[PBE+D3(BJ)] Sn2GeSiS8 (Pmmm, no. 47) (remark: doubtful: it includes the strain energy of another functional's geometry): formation energy = -0.2 eV/atom